formula; symmetry; case; functional; remark; result; experiment
B20 MnSi; P213; +0.5% uniaxial strain along [001]; GGA-PBEsol; -; "theoretical density 6.102 g/cm³; mean distance to the closest neighbouring atom 2.269 Å; shortest bond length from Mn to its first coordination sphere 2.269 Å; maximum first-shell bond length around manganese 2.760 Å; avg. transverse strain εT -0.113 %"; unstrained MnSi (FeSi type, P213): density = 5.815 g/cm³
AgCu2HfSe4; I-42m; -; r2SCAN meta-GGA; -; "theoretical density 6.345 g/cm³; mean distance to the closest neighbouring atom 2.457 Å; lattice parameter a 5.718 Å; c 11.68 Å; mean distance between the hafnium site and the 4 closest atoms 2.523 Å"; -
rhombohedral Sb3InTe6; R-3m, no. 166; R-3m order with 0% unlike pairs; r2SCAN+D3(BJ); -; "theoretical density 6.445 g/cm³; mean distance to the closest neighbouring atom 3.005 Å; lattice parameter a 4.267 Å; c 122.1 Å"; -
orthorhombic tantalum cobalt nickel silicide TaCoNi2Si5; Imm2, no. 44; -; r2SCAN meta-GGA; -; "theoretical density 6.749 g/cm³; mean distance to the closest neighbouring atom 2.337 Å; lattice parameter a 3.841 Å; unit cell dimension b 3.850 Å; c 16.56 Å; mean distance between the tantalum site and the 10 closest atoms 2.613 Å"; -
trigonal intermetallic V3Mn5Co3Zn; P3m1, no. 156; -; GGA-PBEsol; -; "theoretical density 8.224 g/cm³; mean distance to the closest neighbouring atom 2.370 Å; lattice parameter a 4.583 Å; c 7.433 Å; mean distance between the vanadium site and the 16 closest atoms 2.706 Å"; -
rhombohedral rubidium beryllium phosphide RbBe4P3; R-3m, no. 166; -; r2SCAN meta-GGA; -; "theoretical density 2.741 g/cm³; mean distance to the closest neighbouring atom 2.286 Å; lattice parameter a 3.673 Å; c 33.35 Å; average distance from the Be site to the atoms in its nearest-neighbour shell 2.216 Å"; -
rhombohedral Ga2Ag2S3Se; R3m, no. 160; -; r2SCAN+D3(BJ); -; "theoretical density 4.695 g/cm³; mean distance to the closest neighbouring atom 2.375 Å; lattice parameter a 3.850 Å; c 43.84 Å; mean distance between the silver site and the 4 closest atoms 2.451 Å"; -
hexagonal titanium tungsten ruthenium nitride Ti2WRuN4; P-6m2, no. 187; -; r2SCAN meta-GGA; -; "theoretical density 9.117 g/cm³; mean distance to the closest neighbouring atom 2.086 Å; lattice parameter a 2.885 Å; c 11.04 Å; mean distance between the tungsten site and the 6 closest atoms 2.129 Å"; -
Fe10Si; C2/m; no spin; GGA-PBEsol; doubtful: the cells may differ in a second way, such as a distortion that only some of them made, so their differences needn't come from the stated change; "theoretical density 8.653 g/cm³; mean distance to the closest neighbouring atom 2.254 Å"; -
cubic intermetallic AuCu; Pm-3m, no. 221; -2.4% biaxial strain in the (001) plane; r2SCAN meta-GGA; -; "theoretical density 14.82 g/cm³; mean distance to the closest neighbouring atom 2.670 Å; shortest bond length from Au to its first coordination sphere 2.670 Å; maximum first-shell bond length around gold 2.670 Å; (001) out-of-plane strain 5.523 %"; unstrained AuCu (tetra-auricupride, P4/mmm): density = 15.03 g/cm³
cubic intermetallic UCo4Al; F-43m, no. 216; -; GGA-PBEsol; -; "theoretical density 10.99 g/cm³; mean distance to the closest neighbouring atom 2.486 Å; lattice parameter a 6.714 Å; mean distance between the cobalt site and the 6 closest atoms 2.374 Å"; -
rhombohedral Ga7P6Sb; R3m, no. 160; -; r2SCAN meta-GGA; -; "theoretical density 4.420 g/cm³; mean distance to the closest neighbouring atom 2.373 Å; lattice parameter a 3.920 Å; c 67.40 Å; mean distance between the gallium site and the 4 closest atoms 2.404 Å"; -
AlB2-type CrB2; P6/mmm, no. 191; -; GGA-PBEsol; -; "theoretical density 5.499 g/cm³; mean distance to the closest neighbouring atom 1.898 Å; lattice parameter a 2.987 Å; c 2.877 Å; mean distance between the chromium site and the 12 closest atoms 2.246 Å"; density = 5.22 g/cm³ (pycnometry), a = 2.973 Å (hexagonal)
rhombohedral silver copper bromide Ag4CuBr5; R3m, no. 160; -; HSE06 hybrid DFT; -; "theoretical density 5.040 g/cm³; mean distance to the closest neighbouring atom 2.644 Å; lattice parameter a 4.329 Å; c 54.47 Å; mean distance between the silver site and the 4 closest atoms 2.710 Å"; -
orthorhombic SnY4La4Ge3N2; Amm2, no. 38; -; r2SCAN meta-GGA; -; "theoretical density 5.933 g/cm³; mean distance to the closest neighbouring atom 2.697 Å; lattice parameter a 6.613 Å; unit cell dimension b 6.613 Å; c 16.33 Å; mean distance between the nitrogen site and the 4 closest atoms 2.338 Å"; -
triclinic copper aluminum gallium telluride Cu4AlGa3Te8; P1, no. 1; -; GGA-PBEsol; -; "theoretical density 5.992 g/cm³; mean distance to the closest neighbouring atom 2.574 Å; lattice parameter a 7.325 Å; unit cell dimension b 7.770 Å; c 8.168 Å; mean distance between the copper site and the 5 closest atoms 2.795 Å"; -
rhombohedral intermetallic Al2Co3; R-3m, no. 166; -; r2SCAN meta-GGA; -; "theoretical density 6.535 g/cm³; mean distance to the closest neighbouring atom 2.426 Å; lattice parameter a 4.001 Å; c 12.69 Å; mean distance between the aluminum site and the 8 closest atoms 2.510 Å"; -
tetragonal intermetallic CoAu2Ni2; I4mm, no. 107; -; GGA-PBEsol; -; "theoretical density 14.45 g/cm³; mean distance to the closest neighbouring atom 2.550 Å; lattice parameter a 2.714 Å; c 17.79 Å; mean distance between the gold site and the 12 closest atoms 2.690 Å"; -
tetragonal HgPb4STe4; I4mm, no. 107; -; r2SCAN meta-GGA; -; "theoretical density 8.022 g/cm³; mean distance to the closest neighbouring atom 3.059 Å; lattice parameter a 4.468 Å; c 32.60 Å; average distance from the Hg site to the atoms in its nearest-neighbour shell 3.082 Å"; -
Sc3CuPd; P2/m; -; r2SCAN meta-GGA; -; "theoretical density 5.030 g/cm³; mean distance to the closest neighbouring atom 2.766 Å; lattice parameter a 5.608 Å; unit cell dimension b 4.542 Å; c 7.901 Å; ∠(a, c) of the conventional cell 90.01 °"; -
TiWCo4Ag2; P-4m2; -; GGA-PBEsol; -; "theoretical density 11.12 g/cm³; mean distance to the closest neighbouring atom 2.555 Å; lattice parameter a 3.609 Å; c 7.832 Å; mean distance between the tungsten site and the 12 closest atoms 2.604 Å"; -
orthorhombic intermetallic PdAu5Zn4; Cmmm, no. 65; -; r2SCAN meta-GGA; -; "theoretical density 14.35 g/cm³; mean distance to the closest neighbouring atom 2.682 Å; lattice parameter a 4.236 Å; unit cell dimension b 17.42 Å; c 4.243 Å; mean distance between the zinc site and the 12 closest atoms 2.792 Å"; -
rhombohedral H4GeNI3; R3, no. 146; -; HSE06+D3; -; "theoretical density 3.478 g/cm³; mean distance to the closest neighbouring atom 1.771 Å; lattice parameter a 8.071 Å"; -
tetragonal intermetallic OsMn2Al3; P4/mmm, no. 123; -; GGA-PBEsol; -; "theoretical density 8.159 g/cm³; mean distance to the closest neighbouring atom 2.546 Å; lattice parameter a 3.004 Å; c 8.596 Å; mean distance between the osmium site and the 8 closest atoms 2.563 Å"; -
orthorhombic calcium cadmium zinc selenide Ca2CdZnSe4; Amm2, no. 38; -; r2SCAN meta-GGA; -; "theoretical density 3.932 g/cm³; mean distance to the closest neighbouring atom 2.615 Å"; -
MnRu; Pm-3m; -; GGA-PBEsol; -; "theoretical density 10.10 g/cm³; mean distance to the closest neighbouring atom 2.554 Å; lattice parameter a 2.949 Å; mean distance between the ruthenium site and the 8 closest atoms 2.554 Å"; -
tetragonal iridium cobalt silicide IrCoSi; P4/nmm, no. 129; -; GGA-PBEsol; -; "theoretical density 12.76 g/cm³; mean distance to the closest neighbouring atom 2.307 Å; lattice parameter a 3.530 Å; c 5.830 Å; mean distance between the iridium site and the 9 closest atoms 2.594 Å"; -
orthorhombic neptunium arsenide NpAs2; Cmce, no. 64; -; GGA-PBEsol; -; "theoretical density 10.52 g/cm³; mean distance to the closest neighbouring atom 2.726 Å; lattice parameter a 5.596 Å; unit cell dimension b 5.541 Å; c 15.76 Å; average distance from the As site to the atoms in its nearest-neighbour shell 3.004 Å"; -
trigonal Ti2ScSrBa2O9; P-3m1, no. 164; -; r2SCAN meta-GGA; -; "theoretical density 5.477 g/cm³; mean distance to the closest neighbouring atom 2.136 Å; lattice parameter a 5.691 Å; c 6.993 Å; mean distance between the strontium site and the 12 closest atoms 2.825 Å"; -
cubic intermetallic EuMg5; F-43m, no. 216; -; GGA-PBEsol; -; "theoretical density 2.953 g/cm³; mean distance to the closest neighbouring atom 3.180 Å; lattice parameter a 8.505 Å; d_min(Mg–any atom) 3.006 Å"; EuMg5 (P63/mmc): density = 2.7 g/cm³ (X-ray density, X-ray diffraction)
orthorhombic intermetallic HfPt6Ag; Amm2, no. 38; -; r2SCAN meta-GGA; -; "theoretical density 19.05 g/cm³; mean distance to the closest neighbouring atom 2.786 Å; lattice parameter a 7.951 Å; unit cell dimension b 5.652 Å; c 16.95 Å"; -
tetragonal Ge5SSe4; I4/m, no. 87; -; GGA-PBEsol; -; "theoretical density 5.636 g/cm³; mean distance to the closest neighbouring atom 2.722 Å; lattice parameter a 8.716 Å; c 5.515 Å; mean distance between the germanium site and the 6 closest atoms 2.757 Å"; -